DFT results

Crystal	Symmetry	Case	Theory	Remark	Highest phonon wavenumber at q = 0 (without LO–TO splitting) [cm^-1]
Nb4TiCN4	P-6m2	-	HSE06	without LO-TO splitting	690
orthorhombic VIr	-	+2.4% uniaxial strain along [010]	r²SCAN	without LO-TO splitting	348
MgCu2SiSe4	Pmn21	-2.4% uniaxial strain along [010]	r²SCAN	without LO-TO splitting	422
Br3F	Cmc21	-	HSE06+D3	without LO-TO splitting	535
Cd6S5Te	Cm	-	PET-OMat-S (machine-learned potential)	without LO-TO splitting	278
ScFeB2O6	R-3	-	HSE06	not the ground state; without LO-TO splitting	1254
ordered CdS0.75Se0.25	Pmm2	-	SOGGA	without LO-TO splitting	292
MnOsSi4	P4/mmm	-	PBEsol	without LO-TO splitting	553